r2SCAN+rVV10 predicts that the 2D heterostructure SnSe2/PtSe2 has a binding energy of 13.8 meV/Å², a spacing of 3.44 Å and an interface dipole of -0.0532 eV.
r2SCAN+rVV10 predicts that the 2D heterostructure ZrNCl/Sb2Te3 has a binding energy of 12.6 meV/Å², a spacing of 3.55 Å and an interface dipole of -0.0516 eV.
r2SCAN+rVV10 predicts that the 2D heterostructure HfS2/MoxW1−xSe2 (x = 0.5) has a binding energy of 15.6 meV/Å², a spacing of 3.45 Å and an interface dipole of 0.0612 eV.
r2SCAN+rVV10 gives the 2D heterostructure MgPSe3/PtTeSe a binding energy of 13.5 meV/Å², a spacing of 3.50 Å and an interface dipole of -0.173 eV.
r2SCAN+rVV10 gives InSe on CdPSe3 a binding energy of 11.9 meV/Å², a spacing of 3.52 Å and an interface dipole of 0.0412 eV.
r2SCAN+rVV10 gives the 2D heterostructure BiTeCl/HfSeS a binding energy of 10.6 meV/Å², a spacing of 3.25 Å and an interface dipole of -0.0300 eV.
r2SCAN+rVV10 predicts that the 2D heterostructure MoO3/InSe (remark: unreliable, as it has next to no gap) has a binding energy of 8.91 meV/Å², a spacing of 3.00 Å and an interface dipole of 0.683 eV.
r2SCAN+rVV10 gives the 2D heterostructure CdI2/Bi2Te2S a binding energy of 11.1 meV/Å², a spacing of 3.79 Å and an interface dipole of -0.0648 eV.
r2SCAN+rVV10 gives the 2D heterostructure SnSe2/GaSe a binding energy of 12.3 meV/Å², a spacing of 3.60 Å and an interface dipole of 0.0459 eV.
r2SCAN+rVV10 predicts that the 2D heterostructure MoxW1−xSe2 (x = 0.75)/MoSe2 has a binding energy of 17.3 meV/Å², a spacing of 3.54 Å and an interface dipole of 0.0149 eV.
r2SCAN+rVV10 predicts that the 2D heterostructure ZrSSe/PtTeSe has a binding energy of 14.5 meV/Å², a spacing of 3.37 Å and an interface dipole of 0.0422 eV.
r2SCAN+rVV10 gives the 2D heterostructure MoTeSe/ZrS2 a binding energy of 15.8 meV/Å², a spacing of 3.36 Å and an interface dipole of -0.113 eV.
r2SCAN+rVV10 predicts that PtSeS on PtS2 has a binding energy of 14.9 meV/Å², a spacing of 3.30 Å and an interface dipole of 0.0261 eV.
r2SCAN+rVV10 predicts that the 2D heterostructure InSe/GaS has a binding energy of 11.9 meV/Å², a spacing of 3.47 Å and an interface dipole of 0.0547 eV.
r2SCAN+rVV10 predicts that the 2D heterostructure MoTeS/PtSeTe (remark: unreliable, as it has next to no gap) has a binding energy of 16.7 meV/Å², a spacing of 3.49 Å and an interface dipole of 0.259 eV.
r2SCAN+rVV10 predicts that the 2D heterostructure HfS2/MoTeS has a binding energy of 15.6 meV/Å², a spacing of 3.32 Å and an interface dipole of -0.00575 eV.
r2SCAN+rVV10 gives the 2D heterostructure SiH/ZrS2 (remark: unreliable, as it has next to no gap) a binding energy of 8.67 meV/Å², a spacing of 2.65 Å and an interface dipole of -0.0386 eV.
r2SCAN+rVV10 predicts that the 2D heterostructure PtO2/WSeS has a binding energy of 17.7 meV/Å², a spacing of 2.98 Å and an interface dipole of 0.0916 eV.
r2SCAN+rVV10 gives SiH on BiTeBr a binding energy of 6.95 meV/Å², a spacing of 2.71 Å and an interface dipole of 0.00463 eV.
r2SCAN+rVV10 gives the 2D heterostructure SnSe2/WSi2N4 (remark: unreliable, as it has next to no gap) a binding energy of 16.0 meV/Å², a spacing of 3.43 Å and an interface dipole of 0.133 eV.
r2SCAN+rVV10 gives PdSe2 on ZrS2 a binding energy of 14.1 meV/Å², a spacing of 3.21 Å and an interface dipole of -0.146 eV.
r2SCAN+rVV10 gives the 2D heterostructure PtTe2/MoxW1−xSe2 (x = 0.5) a binding energy of 15.8 meV/Å², a spacing of 3.65 Å and an interface dipole of 0.0165 eV.
r2SCAN+rVV10 predicts that SnSe2 on HgI2 has a binding energy of 9.38 meV/Å², a spacing of 3.62 Å and an interface dipole of 0.0170 eV.
r2SCAN+rVV10 gives the 2D heterostructure WSSe/MoSSe a binding energy of 17.8 meV/Å², a spacing of 3.58 Å and an interface dipole of -0.0220 eV.
r2SCAN+rVV10 predicts that the 2D heterostructure WS2/MoTe2 has a binding energy of 17.4 meV/Å², a spacing of 3.66 Å and an interface dipole of 0.0561 eV.
r2SCAN+rVV10 predicts that the 2D heterostructure BiTeI/Sb2Te3 has a binding energy of 12.2 meV/Å², a spacing of 3.64 Å and an interface dipole of 0.0102 eV.
r2SCAN+rVV10 gives the 2D heterostructure Bi2Te3/antimonene (remark: unreliable, as it has next to no gap) a binding energy of 13.4 meV/Å², a spacing of 3.58 Å and an interface dipole of 0.0424 eV.
r2SCAN+rVV10 predicts that the 2D heterostructure CdI2/In2Se3-oct has a binding energy of 10.7 meV/Å², a spacing of 3.66 Å and an interface dipole of -0.0998 eV.
r2SCAN+rVV10 gives the 2D heterostructure WSSe/MoTeS a binding energy of 18.0 meV/Å², a spacing of 3.44 Å and an interface dipole of -0.122 eV.
r2SCAN+rVV10 gives the 2D heterostructure Bi2Se3/phosphorene (remark: unreliable, as it has next to no gap) a binding energy of 16.5 meV/Å², a spacing of 3.38 Å and an interface dipole of 0.0241 eV.
r2SCAN+rVV10 predicts that the 2D heterostructure MgAl2S4/MoSi2N4 has a binding energy of 16.3 meV/Å² and a spacing of 3.37 Å.
r2SCAN+rVV10 gives the 2D heterostructure ZrSeS/MoSe2 a binding energy of 15.4 meV/Å², a spacing of 3.40 Å and an interface dipole of 0.0649 eV.